Computed values

Formula, Method, Shortest nearest-neighbour distance across the interface [Å], Interface dipole Δ [eV]
film of HoRh(110) [Pm-3m] on ZnSiAs₂(110) [I-42d], r²SCAN+rVV10, 2.31, -0.691
"film of Ag(110) [Fm-3m] on BaSnO₃(110) [Pm-3m], lattice match 2", r²SCAN+rVV10, 2.24, -0.466
film of Lu(10-10) [P6₃/mmc] on LiCl(100) [Fm-3m], r²SCAN+rVV10, 2.72, 0.989
"film of Ti₂O(0001) [P-3m1] on Li₃P(0001) [P6₃/mmc], lattice match 3", r²SCAN+rVV10, 2.66, 2.68
Pm-3m TbHg(100) on Pm-3m BaSnO3(100), r²SCAN+rVV10, 2.15, 2.03
P-6m2 WN(0001) on R-3c InF3(01-12), r²SCAN+rVV10, 2.04, -0.0829
film of MgCu₂(100) [Fd-3m] on CaO(100) [Fm-3m], r²SCAN+rVV10, 2.03, 1.94
P-62m Pd2Si(11-21) on Fm-3m SrO(100), r²SCAN+rVV10, 1.69, 2.71